Calculated properties

crystal  symmetry  functional  remark  ZnGeTe–ZnGeSe mixing energy (P3m1 endmembers as reference) [meV per atom]
trigonal ordered ZnGeTe0.75Se0.25  P3m1, No. 156  MACE-MPA-0 (machine-learned potential)  doubtful: the cell and its end members may not have kept one structure  2.800